{"compound": "hexagonal VIrRh", "space_group": "P63/mmc", "method": "mBEEF", "average DOS within approximately ±0.2 eV of the Fermi level [states/eV per atom]": 0.733}
{"compound": "tetragonal MgTiRu2", "space_group": "P4/mmm", "method": "rSCAN", "average DOS within approximately ±0.2 eV of the Fermi level [states/eV per atom]": 0.885, "average Fermi velocity [10⁵ m/s]": 4.103}
{"compound": "monoclinic PdPtAuCu2", "space_group": "Cm", "system": "at 10 GPa", "method": "vdW-DF3-opt1", "average DOS within approximately ±0.2 eV of the Fermi level [states/eV per atom]": 0.418}
{"compound": "tetragonal HfTiAgCu", "space_group": "P4mm", "method": "HSE06", "average DOS within approximately ±0.2 eV of the Fermi level [states/eV per atom]": 0.442, "average Fermi velocity [10⁵ m/s]": 4.716}
{"compound": "orthorhombic NiPt3Co4", "space_group": "C222", "method": "PBEsol", "average DOS within approximately ±0.2 eV of the Fermi level [states/eV per atom]": 1.122, "spin polarization near EF [%]": -63.78, "G_Hill [GPa]": 104.7, "E_Hill [GPa]": 275.3, "maximum local spin moment [μ_B]": 1.825, "polycrystalline Poisson's ratio ν (Hill average)": 0.315}
{"compound": "cubic HfZrMoIr", "space_group": "F-43m", "method": "AM05", "average DOS within approximately ±0.2 eV of the Fermi level [states/eV per atom]": 0.871, "average Fermi velocity [10⁵ m/s]": 3.747}
{"compound": "hexagonal Li5Ni", "space_group": "P-62m", "system": "on the lattice of Li5Pd", "method": "HISS+SOC", "average DOS within approximately ±0.2 eV of the Fermi level [states/eV per atom]": 0.312}
{"compound": "fcc Ca", "space_group": "Fm-3m", "system": "+3% uniaxial strain along [111], other dimensions held", "method": "LDA", "average DOS within approximately ±0.2 eV of the Fermi level [states/eV per atom]": 1.200, "average Fermi velocity [10⁵ m/s]": 3.173, "direction-averaged ωp [eV]": 3.287, "ħω_p,ab [eV]": 3.172, "c-axis Drude plasma frequency [eV]": 3.507, "ρ × λ (directional average) [10⁻¹⁶ Ω m²]": 13.34}
{"compound": "rhombohedral AuSn2Sb", "space_group": "R-3m", "system": "+3% biaxial strain in the (0001) plane, other dimensions held", "method": "SCAN+rVV10", "average DOS within approximately ±0.2 eV of the Fermi level [states/eV per atom]": 0.503, "average Fermi velocity [10⁵ m/s]": 8.942, "E(ε) − E(0) [meV/atom]": 21.72, "direction-averaged in-plane stress σip (positive for tension) [GPa]": 4.064}
{"compound": "tetragonal LaCo2B2", "space_group": "I4/mmm", "system": "-2% biaxial strain in the (001) plane", "method": "HSE06", "average DOS within approximately ±0.2 eV of the Fermi level [states/eV per atom]": 0.314, "E(ε) − E(0) [meV/atom]": 11.90, "direction-averaged in-plane stress σip (positive for tension) [GPa]": -7.428}
{"compound": "rhombohedral Zn4SSe2Te", "space_group": "R3m", "method": "r2SCAN", "average DOS within approximately ±0.2 eV of the Fermi level [states/eV per atom]": 0.160}
{"compound": "cubic HfCu4Zn", "space_group": "F-43m", "method": "LDA+U", "average DOS within approximately ±0.2 eV of the Fermi level [states/eV per atom]": 0.194}
{"compound": "hexagonal molybdenum mononitride (MoN)", "space_group": "P63/mmc", "system": "-0.5% uniaxial strain along [0001]", "method": "PBEsol", "average DOS within approximately ±0.2 eV of the Fermi level [states/eV per atom]": 0.376, "E(ε) − E(0) [meV/atom]": 0.553, "uniaxial stress (tension positive) [GPa]": -3.437}
{"compound": "HfZrSe2Te2", "space_group": "C2/m", "system": "-2.4% biaxial strain in the (100) plane", "method": "rVV10", "average DOS within approximately ±0.2 eV of the Fermi level [states/eV per atom]": 0.206, "E(ε) − E(0) [meV/atom]": 10.09, "direction-averaged in-plane stress σip (positive for tension) [GPa]": -2.372}
{"compound": "orthorhombic vanadium phosphide (VP)", "space_group": "Cmcm", "method": "PBEsol", "average DOS within approximately ±0.2 eV of the Fermi level [states/eV per atom]": 0.650, "average Fermi velocity [10⁵ m/s]": 2.902}
{"compound": "tetragonal Ti3Al5", "space_group": "P4/mmm", "method": "LDA", "average DOS within approximately ±0.2 eV of the Fermi level [states/eV per atom]": 0.669}
{"compound": "cubic W3Rh", "space_group": "Fm-3m", "method": "MS2", "average DOS within approximately ±0.2 eV of the Fermi level [states/eV per atom]": 1.425, "average Fermi velocity [10⁵ m/s]": 2.823}
{"compound": "TaIr", "space_group": "P4/mmm", "system": "+1.5% uniaxial strain along [100], other dimensions held", "method": "mBEEF", "average DOS within approximately ±0.2 eV of the Fermi level [states/eV per atom]": 0.696, "average Fermi velocity [10⁵ m/s]": 6.630, "E(ε) − E(0) [meV/atom]": 4.963, "uniaxial stress (tension positive) [GPa]": 7.018}
{"compound": "monoclinic La2Y2PSbBi2", "space_group": "P2/m", "method": "PBEsol", "average DOS within approximately ±0.2 eV of the Fermi level [states/eV per atom]": 0.174}
{"compound": "orthorhombic Cd4SnTe5", "space_group": "Immm", "method": "LDA", "average DOS within approximately ±0.2 eV of the Fermi level [states/eV per atom]": 0.187}
{"compound": "rock-salt zirconium nitride", "space_group": "Fm-3m", "system": "+3% uniaxial strain along [111]", "method": "LDA", "average DOS within approximately ±0.2 eV of the Fermi level [states/eV per atom]": 0.315, "average Fermi velocity [10⁵ m/s]": 10.24, "E(ε) − E(0) [meV/atom]": 10.90, "uniaxial stress (tension positive) [GPa]": 10.29}
{"compound": "tetragonal CrCu2Pd", "space_group": "P4/mmm", "method": "PBEsol", "average DOS within approximately ±0.2 eV of the Fermi level [states/eV per atom]": 0.651, "average Fermi velocity [10⁵ m/s]": 3.185, "spin polarization near EF [%]": 68.96, "G_Hill [GPa]": 61.94, "E_Hill [GPa]": 164.9, "C11 [GPa]": 214.1}
{"compound": "tetragonal Zr3RuCd2", "space_group": "P4/mmm", "method": "r2SCAN", "average DOS within approximately ±0.2 eV of the Fermi level [states/eV per atom]": 0.765}
{"compound": "rock-salt TiN", "space_group": "Fm-3m", "system": "+1.5% biaxial strain in the (001) plane", "method": "LDA", "average DOS within approximately ±0.2 eV of the Fermi level [states/eV per atom]": 0.406, "average Fermi velocity [10⁵ m/s]": 7.194, "direction-averaged ωp [eV]": 7.826, "ħω_p,ab [eV]": 7.755, "c-axis Drude plasma frequency [eV]": 7.966, "ρ × λ (directional average) [10⁻¹⁶ Ω m²]": 5.989, "experimental value": "unstrained TiN (Fm-3m): plasma energy = 7 eV"}
{"compound": "tetragonal AgRuAu2", "space_group": "I-4m2", "method": "r2SCAN", "average DOS within approximately ±0.2 eV of the Fermi level [states/eV per atom]": 0.683, "average Fermi velocity [10⁵ m/s]": 3.467, "spin polarization near EF [%]": -63.09, "maximum local spin moment [μ_B]": 2.127}
{"compound": "tetragonal ZnNi2AuN", "space_group": "P4/mmm", "method": "PBEsol", "average DOS within approximately ±0.2 eV of the Fermi level [states/eV per atom]": 0.616, "G_Hill [GPa]": 53.67, "E_Hill [GPa]": 147.5, "C11 [GPa]": 312.7, "C12 [GPa]": 184.7, "C13 [GPa]": 144.1}
{"compound": "tetragonal Cd3Pt4Cu", "space_group": "I4/mmm", "method": "r2SCAN", "average DOS within approximately ±0.2 eV of the Fermi level [states/eV per atom]": 0.286}
{"compound": "rhombohedral Ge6SiC", "space_group": "R3m", "system": "+1% uniaxial strain along [0001], other dimensions held", "method": "r²SCAN+rVV10", "average DOS within approximately ±0.2 eV of the Fermi level [states/eV per atom]": 0.059, "E(ε) − E(0) [meV/atom]": 1.256, "uniaxial stress (tension positive) [GPa]": 2.033}
{"compound": "tetragonal Hf3CuZn2", "space_group": "P4/mmm", "method": "PBEsol+SOC", "average DOS within approximately ±0.2 eV of the Fermi level [states/eV per atom]": 0.916}
{"compound": "Y3NiGa3Si2", "space_group": "P-62m", "method": "optB88-vdW", "average DOS within approximately ±0.2 eV of the Fermi level [states/eV per atom]": 0.478}
{"compound": "orthorhombic Rh2CdHg3", "space_group": "Cmmm", "system": "+1.5% uniaxial strain along [010]", "method": "PBEsol", "average DOS within approximately ±0.2 eV of the Fermi level [states/eV per atom]": 0.371, "E(ε) − E(0) [meV/atom]": 1.090, "uniaxial stress (tension positive) [GPa]": 1.384}
{"compound": "Heusler Ni2CuSb", "method": "LDA", "average DOS within approximately ±0.2 eV of the Fermi level [states/eV per atom]": 0.470, "average Fermi velocity [10⁵ m/s]": 6.631}